First-principles data

Calculations on WOCl4 adsorbate on a clean NiAl(110) substrate (molecularly adsorbed at 1.08 per nm²) with r²SCAN+rVV10 (remark: partly dissociated, with a bond stretched by over 18%) yield a shortest interfacial W-Ni bond, adsorbate W to substrate Ni of 2.51 Å, a shortest interfacial Cl-Al bond, adsorbate Cl to substrate Al of 2.27 Å, a shortest interfacial O-Al bond, adsorbate O to substrate Al of 1.92 Å, a largest change in W–Cl bond distance upon adsorption of 0.439 Å and a largest change in W–O bond distance upon adsorption of 0.085 Å.